crystal & space group & case & theory & result & measured \\
\hline
orthorhombic Ga₂RuLa & Cmcm, no. 63 & - & r2SCAN+rVV10 & mass per unit volume 8.01 g/cc; energy above the lowest-energy combination of other phases 53 meV atom⁻¹; atomization energy per atom 4.84 eV/atom; DOS(EF) 0.39 per eV per atom & - \\
orthorhombic Zn₅Au₇La & Imm2, no. 44 & - & DFT (r2SCAN) & mass per unit volume 13.48 g/cc; energy above the lowest-energy combination of other phases 20 meV atom⁻¹; atomization energy per atom 3.11 eV/atom; DOS(EF) 0.34 per eV per atom & - \\
trigonal Cs₃As₂Br₉ & P3̄m1, no. 164 & - & r2SCAN+rVV10 & mass per unit volume 4.46 g/cc; energy above the lowest-energy combination of other phases -55 meV atom⁻¹; atomization energy per atom 2.80 eV/atom & - \\
cubic Ga₁₆Rh₇Ti₆ & Fm3̄m, no. 225 & - & DFT (r2SCAN) & mass per unit volume 8.02 g/cc; energy above the lowest-energy combination of other phases 65 meV atom⁻¹; atomization energy per atom 4.44 eV/atom; DOS(EF) 0.48 per eV per atom & - \\
rhombohedral La(HCO₂)₃ & R3m, no. 160 & - & r2SCAN+rVV10 & mass per unit volume 3.33 g/cc; energy above the lowest-energy combination of other phases 112 meV atom⁻¹; atomization energy per atom 5.55 eV/atom & - \\
tetragonal In₂ZnSc & P4/mmm, no. 123 & - & r2SCAN+rVV10 & mass per unit volume 7.07 g/cc; energy above the lowest-energy combination of other phases -2 meV atom⁻¹; atomization energy per atom 3.20 eV/atom; DOS(EF) 0.30 per eV per atom & - \\
tetragonal AgDySe₂ & I4₁md, no. 109 & - & hybrid DFT (HSE06) & mass per unit volume 7.16 g/cc; energy above the lowest-energy combination of other phases 35 meV atom⁻¹ & density = 7.29 g/cm³ (tetragonal, AgYbS2 type, X-ray) \\
1T-HfTe₂ & - & - & r2SCAN+D4 & mass per unit volume 7.62 g/cc; energy above the lowest-energy combination of other phases -133 meV atom⁻¹; DOS(EF) 0.10 per eV per atom & - \\
BaSrZnP2 & Cmc21 & - & r2SCAN+rVV10 & mass per unit volume 4.18 g/cc; energy above the lowest-energy combination of other phases 34 meV atom⁻¹; atomization energy per atom 3.68 eV/atom & - \\
monoclinic Ti₆Sr₂O₁₃ & C2/m, no. 12 & - & r2SCAN+U & mass per unit volume 4.28 g/cc; energy above the lowest-energy combination of other phases 16 meV atom⁻¹ & - \\
TiV3O9 & Cc & - & r2SCAN+U & mass per unit volume 2.85 g/cc; energy above the lowest-energy combination of other phases 46 meV atom⁻¹ & - \\
ZrNi5Zn7 & Imm2 & - & DFT (r2SCAN) & mass per unit volume 8.24 g/cc; energy above the lowest-energy combination of other phases 32 meV atom⁻¹; atomization energy per atom 3.28 eV/atom; DOS(EF) 0.54 per eV per atom & - \\
trigonal Al₁₆Ti₁₆Hf₁₅Sr & P3̄m1, no. 164 & NSP calculation & DFT (r2SCAN) & mass per unit volume 7.46 g/cc; atomization energy per atom 5.06 eV/atom; DOS(EF) 0.867 per eV per atom & - \\
Mg40Zn7GeN32 & Imm2 & - & DFT (r2SCAN) & mass per unit volume 3.31 g/cc; energy above the lowest-energy combination of other phases 141 meV atom⁻¹; atomization energy per atom 3.62 eV/atom & - \\
rhombohedral ordered Hg₀.₅Cd₀.₅Te & R3m, no. 160 & - & r2SCAN+rVV10 & mass per unit volume 6.80 g/cc; energy above the lowest-energy combination of other phases 4 meV atom⁻¹; atomization energy per atom 2.10 eV/atom & - \\
rhombohedral HoSbTe₃ & R3̄m, no. 166 & - & r2SCAN+rVV10 & mass per unit volume 6.62 g/cc; energy above the lowest-energy combination of other phases 45 meV atom⁻¹ & - \\